Simulation summary

Formula; System; Functional; Wiberg bond order from Ta to the ligand's phenolic O; Wiberg bond order from Ta to the ligand's carbonyl O; Wiberg bond order from Ta to oxo; Lowest Wiberg bond order from Ta to hydroxide; Highest Wiberg bond order from Ta to hydroxide
aqueous [TaO(C6H5O3)(OH)3]⁻; "distorted octahedral, singlet, ligand bound by 1 carbonyl O and 1 phenolic O; ligand, in any protonation state: maltolate"; ωB97M-V/SMD//B3LYP-D4 with no outer waters; 0.51; 0.24; 1.61; 0.70; 0.74